With DFT (PBEsol), we obtain for a substitutional Cl impurity at the Se site (site 4 of 4) in hafnium zirconium selenide (HfZrSe4) in P-3m1 (1 in every 24 substituted) (remark: doubtful) a net spin moment of the cell of 0.000 μB and a largest spin moment on one atom of 0.000 μB.

Calculations on a substitutional vanadium impurity at the Mo site in tungsten molybdenum oxide (WMoO6) in P4mm (1 in every 4 substituted) with DFT (PBE) (remark: doubtful) yield a net spin moment of the cell of 0.107 μB and a largest spin moment on one atom of 0.007 μB.

Calculations on a substitutional Hg impurity at the Ga site (site 2 of 2) in gallium aluminum arsenide (Ga3AlAs4) in P-4m2 (+1% (001) epitaxial strain, dopant fraction 1/12) with PBE+D3(BJ) (remark: doubtful) yield a net spin moment of the cell of 0.094 μB and a largest spin moment on one atom of 0.007 μB.

Calculations on a neutral missing Si atom in HfSiC2 in R3m (28-atom supercell) with DFT (PBEsol) (remark: doubtful: the moment doesn't fit the electron count, so bands are partly filled on this k-mesh) yield a net spin moment of the cell of 0.628 μB and a largest spin moment on one atom of 0.083 μB.

With DFT (PBEsol), we obtain for a substitutional N impurity at the O site (1-fold site) in tetragonal perovskite PbVO3 (1 in every 18 substituted) a net spin moment of the cell of 1 μB and a largest spin moment on one atom of 0.838 μB.

With DFT (PBE), we obtain for a neutral missing Hf atom in HfTiO4 (hafnium titanate) in Pmn2_1 (24-atom supercell) a net spin moment of the cell of 4 μB and a largest spin moment on one atom of 0.819 μB.

Calculations on F substituting for O (next to 1 Nb and 2 V) in VNbO4 in Imm2 (12.5% F) with DFT (PBEsol) yield a net spin moment of the cell of 4.839 μB and a largest spin moment on one atom of 1.847 μB.

Calculations on a neutral missing O atom (next to 1 Ti) in tetragonal barium metatitanate (30-atom supercell) with vdW-DF (remark: doubtful: the moment doesn't fit the electron count, so bands are partly filled on this k-mesh) yield a net spin moment of the cell of 1.617 μB and a largest spin moment on one atom of 0.225 μB.